Simulation summary

Formula & System & Theory & Remark & Fermi level above the 4H-SiC VBM at which charge states +1 and 0 have equal formation energy [eV] & +1/0 defect level measured down from the conduction-band bottom of 4H-SiC [eV] & (+1/0) charge transition level above the VBM of amorphous SiO$_{2}$ [eV] & CTL (+1/0) depth below the a-SiO$_{2}$ CBM [eV] \\
\hline
Si_C near the interface of SiO$_{2}$ with the polar (0001) and (000-1) faces of 4H-SiC & C-terminated (000$\bar{1}$) 4H-SiC/SiO$_{2}$ interface 2, site 5.8 Å from it on the 4H-SiC side, bonded to 4 Si & HSE & one site in one model; this method missed its lab check & 0.33 & 2.81 & 2.77 & 4.70 \\